DFT results

compound, symmetry, functional, modulus of elasticity in shear [GPa], modulus of elasticity in tension [GPa]
Ag2HgSnSe2S2, C2, r²SCAN+rVV10, 12, 33
ZnNiLa, P-62m, DFT (r2SCAN), 23, 63
AlBe6Zn4Mg4CuTe16, I-4, DFT (r2SCAN), 25, 64
Sn3K2O7, P-1, r²SCAN+rVV10, 28, 75
NiKO2, I-42d, r²SCAN+U, 26, 69
Mg3CdO4, I4/mmm, DFT (r2SCAN), 98, 244
GdTa7O19, P-6c2, DFT (r2SCAN), 53, 147
NbHf4Ba5N10, P4/n, DFT (r2SCAN), 42, 113